Calculated properties

## Sr6Ni5O15 [R32]
r2SCAN+U results
mean phonon frequency (Sr): 134 cm-1
mean phonon frequency (Ni): 333 cm-1
mean phonon frequency (O): 422 cm-1

## Ba3SeS2 [P-3m1]
r2SCAN+rVV10 results
mean phonon frequency (Ba): 89 cm-1
mean phonon frequency (Se): 113 cm-1
mean phonon frequency (S): 174 cm-1

## Cu2CoSiS4 [I-42m]
r²SCAN results
mean phonon frequency (Cu): 126 cm-1
mean phonon frequency (Co): 168 cm-1
mean phonon frequency (Si): 369 cm-1
mean phonon frequency (S): 288 cm-1

## Cu3VSeS3 [R3m]
r²SCAN results
mean phonon frequency (Cu): 143 cm-1
mean phonon frequency (V): 316 cm-1
mean phonon frequency (Se): 165 cm-1
mean phonon frequency (S): 285 cm-1

## LaPN2 [C2/c]
r²SCAN results
mean phonon frequency (La): 124 cm-1
mean phonon frequency (P): 362 cm-1
mean phonon frequency (N): 468 cm-1

## Y3InO6 [R-3]
r²SCAN results
mean phonon frequency (Y): 199 cm-1
mean phonon frequency (In): 179 cm-1
mean phonon frequency (O): 403 cm-1

## SrZrWO6 [P-31c]
r²SCAN results
mean phonon frequency (Sr): 120 cm-1
mean phonon frequency (Zr): 214 cm-1
mean phonon frequency (W): 179 cm-1
mean phonon frequency (O): 446 cm-1

## BiGa2Se4 [P4/nnc]
r2SCAN+rVV10 results
mean phonon frequency (Bi): 74 cm-1
mean phonon frequency (Ga): 177 cm-1
mean phonon frequency (Se): 145 cm-1

## HfGe2 [Cmcm]
r²SCAN results
mean phonon frequency (Hf): 121 cm-1
mean phonon frequency (Ge): 171 cm-1

## In3GaSb4 [I-42m]
r2SCAN+rVV10 results
mean phonon frequency: 125 cm-1
Debye temperature of the mean phonon frequency: 239 K
widest phonon gap: 14 cm-1
zero point energy: 23.2 meV/atom
isochoric specific heat at 298 K: 0.213 J/(g K)

## AgZn2InTe4 [I-42m]
r2SCAN+rVV10 results
mean phonon frequency (Ag): 84 cm-1
mean phonon frequency (Zn): 133 cm-1
mean phonon frequency (In): 119 cm-1
mean phonon frequency (Te): 113 cm-1

## BaPb2IF5 [P4/nmm]
r²SCAN results
mean phonon frequency (Ba): 91 cm-1
mean phonon frequency (Pb): 82 cm-1
mean phonon frequency (I): 60 cm-1
mean phonon frequency (F): 225 cm-1

## K2BiInI6 [R3]
r2SCAN+rVV10 results
mean phonon frequency (K): 91 cm-1
mean phonon frequency (Bi): 76 cm-1
mean phonon frequency (In): 60 cm-1
mean phonon frequency (I): 57 cm-1

## Zn2SnGeP4 [I-4]
r²SCAN results
mean phonon frequency (Zn): 151 cm-1
mean phonon frequency (Sn): 141 cm-1
mean phonon frequency (Ge): 195 cm-1
mean phonon frequency (P): 305 cm-1

## Cr2(PO4)3 [R-3c]
r2SCAN+U results
mean phonon frequency (Cr): 318 cm-1
mean phonon frequency (P): 578 cm-1
mean phonon frequency (O): 477 cm-1

## Sr2PtH6 [Cmce]
r²SCAN results
mean phonon frequency (Sr): 118 cm-1
mean phonon frequency (Pt): 79 cm-1
mean phonon frequency (H): 998 cm-1

## AgTa2F12 [P-1]
r2SCAN+rVV10 results
mean phonon frequency (Ag): 150 cm-1
mean phonon frequency (Ta): 172 cm-1
mean phonon frequency (F): 315 cm-1

## NiAlS2 [I2_12_12_1]
r²SCAN results
mean phonon frequency: 259 cm-1
Debye temperature of the mean phonon frequency: 497 K
widest phonon gap: 52 cm-1
zero point energy: 48.2 meV/atom
isochoric specific heat at 298 K: 0.572 J/(g K)

## C5H5ClCuN2O3 [C2/c]
r2SCAN+rVV10 results
mean phonon frequency (Cu): 200 cm-1
mean phonon frequency (C): 897 cm-1
mean phonon frequency (O): 460 cm-1
mean phonon frequency (N): 760 cm-1
mean phonon frequency (H): 1683 cm-1
mean phonon frequency (Cl): 155 cm-1

## Na2O2 [P-62m]
r²SCAN results
mean phonon frequency (Na): 221 cm-1
mean phonon frequency (O): 360 cm-1

## CaRhTeO6 [P312]
r²SCAN results
mean phonon frequency: 385 cm-1
Debye temperature of the mean phonon frequency: 738 K
widest phonon gap: 99 cm-1
zero point energy: 71.5 meV/atom
isochoric specific heat at 298 K: 0.451 J/(g K)

## Cs2NaLi2I5 [C2/m]
r2SCAN+rVV10 results
mean phonon frequency (Cs): 53 cm-1
mean phonon frequency (Na): 125 cm-1
mean phonon frequency (Li): 278 cm-1
mean phonon frequency (I): 59 cm-1

## P2TeSe6 [R3]
r2SCAN+rVV10 results
mean phonon frequency (P): 366 cm-1
mean phonon frequency (Te): 109 cm-1
mean phonon frequency (Se): 124 cm-1

## RbVO3 [Pbcm]
r²SCAN results
mean phonon frequency (Rb): 77 cm-1
mean phonon frequency (V): 406 cm-1
mean phonon frequency (O): 413 cm-1